Computed values

Ru(0001) with no preadsorbed species, band of the C-H stretch of CH3 bonded to C (the higher in wavenumber of 2 such; 2 modes per cell) at the reacting site after the step SiH3(NiPr2) → SiH3* + NiPr2*, 1.0 nm² per periodic cell by rev-vdW-DF2 (remark: the product may have lower forms) => mean length of the stretching bonds 1.103 Å
a-Si3N4 with NH2 and NH surface densities of 4.3 and 4.3 nm⁻², band of the symmetric N-H stretch of NH2 bonded to Si (2 modes per cell) at the reacting site before the step N-H* + SiMe3(NMe2) → N-SiMe3* + HNMe2, 1.2 nm² per periodic cell by r2SCAN+rVV10 (remark: one small patch, and a learned potential made the glass) => mean length of the stretching bonds 1.013 Å, Cartesian force constant between the bond's two atoms (along the bond) 41.3 eV/Å²
GaN(10-10) (bare), band of the symmetric Si-C stretch of CH3 bonded to Si (one mode per cell) at the reacting site after the step SiMe3(NMe2) → SiMe3* + NMe2*, 1.0 nm² per periodic cell by rev-vdW-DF2 (remark: the product may have lower forms) => mean length of the stretching bonds 1.902 Å
W(110) with no preadsorbed species, band of the symmetric C-H stretch of CH3 bonded to C (2 modes per cell) at the reacting site after the step Ru(dmbd)(CO)3 → Ru(dmbd)(CO)2* + CO* (dmbd = 2,3-dimethylbutadiene), 1.1 nm² per periodic cell by rev-vdW-DF2 (remark: the product may have lower forms) => mean length of the stretching bonds 1.105 Å
α-quartz SiO2(0001) with 9.7 geminal silanols per nm², band of the Si-O stretch of OH bonded to Si (mixed with the motion of the slab's own bonds; the higher in wavenumber of 2 such; one mode per cell) at the reacting site after the step O-H* + SiMe3(NMe2) → O-SiMe3* + HNMe2, 1.4 nm² cell by rev-vdW-DF2 (remark: the product may have lower forms) => mean length of the stretching bonds 1.613 Å
AlN(10-10) with NH2 and H coadsorbed one per site on all first-layer Al and N atoms respectively, band of the Al-N stretch of NH2 bonded to Al (mixed with the rock of NH2 bonded to Al; motion of the slab's own bonds; 4 modes per cell) at the reacting site before the step N-H* + Hf(NEtMe)4 → N-Hf(NEtMe)3* + HNEtMe, 0.9 nm² per periodic cell by rev-vdW-DF2 => mean length of the stretching bonds 1.844 Å
Mo(110) with no preadsorbed species, band of the C-C stretch of CH3 bonded to C (mixed with the bend of CH bonded to two C and two Mo; C-C stretch of C bonded to three C and Mo; one mode per cell) at the reacting site after the step Pt(MeCp)Me3 → Pt(MeCp)Me2* + Me*, 1.1 nm² per periodic cell by r2SCAN+rVV10 (remark: other bonds also changed, which the equation doesn't show; the product may have lower forms) => mean length of the stretching bonds 1.499 Å, Cartesian force constant between the bond's two atoms (along the bond) 20.2 eV/Å², share of the named motion in the band 35 %
otherwise clean Si0.25Ge0.75(001)-2×1, band of the Si-H stretch of SiH bonded to two Ge and Si (one mode per cell) at the reacting site before the step H* + H* → H2(g) (at neighbouring atoms of two dimers in one row (Si-H and Si-H)), 2.5 nm² cell by rev-vdW-DF2 => mean length of the stretching bonds 1.505 Å
otherwise clean Si(001)-(2×1) surface, band of the Si-H stretch of SiH bonded to two Si and Sn (one mode per cell) at the reacting site before the step H* + H* → H2(g) (at the two atoms of one dimer (Si-H and Sn-H)), 2.4 nm² per periodic cell by PBEsol => mean length of the stretching bonds 1.507 Å
Ir(111) with no preadsorbed species, band of the antisymmetric C-H stretch of CH2 bonded to C and Ir (one mode per cell) at the reacting site after the step ZnEt* → Zn* + Et* (earlier: ZnEt2 dissociates at its bond to Et), 1.0 nm² per periodic cell by r2SCAN+rVV10 (remark: the product may have lower forms) => mean length of the stretching bonds 1.095 Å
aminated m-HfO2(001) (bridging NH2: 3.8 nm⁻², bridging OH: 3.8 nm⁻²), band of the N-H stretch of NH bonded to two Hf and Mo (one mode per cell) at the reacting site after the step N-H* + MoO2Cl2 → N-MoO2Cl* + HCl, 1.1 nm² per periodic cell by r2SCAN+rVV10 (remark: the product may have lower forms) => mean length of the stretching bonds 1.018 Å, Cartesian force constant between the bond's two atoms (along the bond) 40.5 eV/Å²
Si0.5Ge0.5(100)-(2×1) at 1 ML H coverage (one H on each dimer atom), band of the C-H stretch of CH2 bonded to C and N (the higher in wavenumber of 2 such; 2 modes per cell) at the reacting site after the step Si-H* + Hf(NEtMe)4 → Si-Hf(NEtMe)3* + HNEtMe, 1.2 nm² per periodic cell by PBEsol (remark: one random arrangement of the alloy; the product may have lower forms) => mean length of the stretching bonds 1.106 Å